DFT results

Compound  Symmetry  Case  Theory  Theoretical E$_{g}$^dir [eV]
In2SeS  R3m  sheet, 4 layers  HSE06@PBE  1.393